Simulation summary

Within r2SCAN, EuRhTeO6 in P-31c is found to have a sizes of spin moments (with spin-orbit coupling, Eu) of 6.11 μB and a net spin moment (with spin-orbit coupling) of 5.98 μB per formula unit. V5Fe6Sn in Immm was studied in r2SCAN, where its sizes of spin moments (with spin-orbit coupling, Fe) equals 2.41 μB and its net spin moment (with spin-orbit coupling) equals 6.01 μB per formula unit. Within r2SCAN, CeRh2Sn2 in P4/nmm is found to have a sizes of spin moments (with spin-orbit coupling, Ce) of 0.99 μB. Within r²SCAN+U, SrNi2TeO6 in R3 is found to have a sizes of spin moments (with spin-orbit coupling, Ni) of 1.67 μB. Within r2SCAN, ZnPtTaO6 in P42nm is found to have a sizes of spin moments (with spin-orbit coupling, Pt) of 0.15 μB and a net spin moment (with spin-orbit coupling) of 0.52 μB per formula unit. Within r²SCAN+rVV10, KCaPuBr6 in P-31c is found to have a sizes of spin moments (with spin-orbit coupling, Pu) of 4.64 μB. GdSbS in P4/nmm was studied in r2SCAN, where its sizes of spin moments (with spin-orbit coupling, Gd) equals 6.96 μB. PbCe4S8 in C2/m was studied in r²SCAN+rVV10, where its sizes of spin moments (with spin-orbit coupling, Ce) equals 0.54 μB.